Q: What does AM05 give for SnCdS₂ [P4mm, tetragonal] (remark: doubtful)?
A: The density of states N(E) averaged over approximately E_F ± 0.2 eV is 0.132 states/eV per atom.

Task: estimate the LDA (VWN) result for TiS₂ [P3̄m1, trigonal] (+3% biaxial (0001) strain at constant perpendicular cell length) (remark: doubtful).
Answer: density of states N(E) averaged over approximately E_F ± 0.2 eV 0.168 states/eV per atom

Task: estimate the AM05 result for TiPdGe [P6̄2m, hexagonal] (-3% axial strain in the [112̄0] direction).
Answer: density of states N(E) averaged over approximately E_F ± 0.2 eV 0.511 states/eV per atom

Task: estimate the vdW-DF-cx result for WMoGe₂Si₂ [P4mm, tetragonal].
Answer: density of states N(E) averaged over approximately E_F ± 0.2 eV 0.159 states/eV per atom

Q: What does r2SCAN meta-GGA give for IrPt [R-3m]?
A: The density of states N(E) averaged over approximately E_F ± 0.2 eV is 1.258 states/eV per atom and the Fermi velocity averaged over the Fermi surface is 5.004 10⁵ m/s.

Task: estimate the DFT (PBE) result for Heusler LuAu₂In.
Answer: density of states N(E) averaged over approximately E_F ± 0.2 eV 0.416 states/eV per atom and Fermi velocity averaged over the Fermi surface 9.019 10⁵ m/s

Task: estimate the r2SCAN+SOC result for Ga₂NP [P3m1, trigonal].
Answer: density of states N(E) averaged over approximately E_F ± 0.2 eV 0.061 states/eV per atom

Q: What does DFT (PBEsol) give for Cu2Co2AsSb [P4mm]?
A: The density of states N(E) averaged over approximately E_F ± 0.2 eV is 0.824 states/eV per atom and the largest atomic spin magnetic moment is 0.015 μB.

Q: What does DFT (PBEsol) give for HSbTe₃ [R3̄, rhombohedral]?
A: The density of states N(E) averaged over approximately E_F ± 0.2 eV is 0.482 states/eV per atom.

Task: estimate the DFT-LDA result for Ba₂TiNbO₆ [Fm3̄m, cubic].
Answer: density of states N(E) averaged over approximately E_F ± 0.2 eV 0.203 states/eV per atom

Task: estimate the DFT-LDA result for MnCoPtNi [Pmmm] (+4.5% biaxial strain in the (001) plane, other dimensions held).
Answer: density of states N(E) averaged over approximately E_F ± 0.2 eV 1.339 states/eV per atom, Fermi velocity averaged over the Fermi surface 2.390 10⁵ m/s, spin polarization P close to the Fermi level 20.92 % and largest atomic spin magnetic moment 2.833 μB

Q: What does DFT (PBEsol) give for Co₃Au₃Sn₂ [Amm2, orthorhombic] (-1% axial strain in the [100] direction)?
A: The density of states N(E) averaged over approximately E_F ± 0.2 eV is 1.164 states/eV per atom, the spin polarization P close to the Fermi level is -64.16 % and the largest atomic spin magnetic moment is 1.560 μB.

Q: What does LDA (VWN) give for InAlO₃ [Pm3̄m, cubic] (external pressure of 4 GPa)?
A: The density of states N(E) averaged over approximately E_F ± 0.2 eV is 0.265 states/eV per atom.

Task: estimate the WC result for Si3C [P-4m2].
Answer: density of states N(E) averaged over approximately E_F ± 0.2 eV 0.120 states/eV per atom

Q: What does WC give for TiNbRu4Al2 [P4/mmm] (+2% biaxial strain in the (001) plane)?
A: The density of states N(E) averaged over approximately E_F ± 0.2 eV is 0.627 states/eV per atom, the E_strain is 13.82 meV per atom and the average of the two in-plane principal stresses (tension taken as positive) is 7.791 GPa.

Q: What does r2SCAN meta-GGA give for AlBNP [Cm, monoclinic] (+1% axial strain in the [001] direction)?
A: The density of states N(E) averaged over approximately E_F ± 0.2 eV is 0.054 states/eV per atom, the E_strain is 0.926 meV per atom and the stress along the uniaxial loading direction (positive for tension) is 2.347 GPa.

Q: What does DFT (PBE) give for Pt₂Ni₂SiGe₃ [Pm, monoclinic]?
A: The density of states N(E) averaged over approximately E_F ± 0.2 eV is 0.326 states/eV per atom.

Task: estimate the DFT (PBEsol) result for Nb4VN5 [I4/mmm] (+2% biaxial strain in the (100) plane).
Answer: density of states N(E) averaged over approximately E_F ± 0.2 eV 0.537 states/eV per atom, spin polarization P close to the Fermi level 17.65 %, largest atomic spin magnetic moment 0.962 μB, E_strain 11.53 meV per atom and average of the two in-plane principal stresses (tension taken as positive) 9.030 GPa

Task: estimate the DFT (PBE) result for YTiO₃ [P6₃/mmc, hexagonal].
Answer: density of states N(E) averaged over approximately E_F ± 0.2 eV 0.512 states/eV per atom, spin polarization P close to the Fermi level 48.61 %, largest atomic spin magnetic moment 0.172 μB and relative energy E_rel (reference: R3̄c structure) -66.65 meV per atom
As measured, YTiO3 (Pnma) has an ordered moment of 0.77 μB (powder, for Ti, low temperature, neutron diffraction).

Q: What does MS2 give for Li₃BiAs₂Cl₂ [Fmm2, orthorhombic] (external pressure of 3 GPa) (remark: doubtful)?
A: The density of states N(E) averaged over approximately E_F ± 0.2 eV is 0.190 states/eV per atom.

Q: What does DFT (PBE) give for ordered Ta₀.₅Nb₀.₅O₂ [Cmmm, orthorhombic] (external pressure of 4 GPa)?
A: The density of states N(E) averaged over approximately E_F ± 0.2 eV is 0.470 states/eV per atom.

Q: What does r2SCAN meta-GGA give for NiAs-type MoN (-0.75% axial strain in the [11̄00] direction)?
A: The density of states N(E) averaged over approximately E_F ± 0.2 eV is 0.443 states/eV per atom and the Fermi velocity averaged over the Fermi surface is 7.299 10⁵ m/s.

Q: What does DFT (PBEsol) give for BaSi2 [P6/mmm]?
A: The density of states N(E) averaged over approximately E_F ± 0.2 eV is 0.566 states/eV per atom.

Task: estimate the DFT (PBE) result for BaPdZnAs2 [C2/m].
Answer: density of states N(E) averaged over approximately E_F ± 0.2 eV 0.461 states/eV per atom